DFT results

At the DFT (PBEsol) level, a (11-20)-oriented surface of Ga₃InP₃As (R3m, rhombohedral) (d_slab = 9.9 Å) shows an EA of 4.3 eV.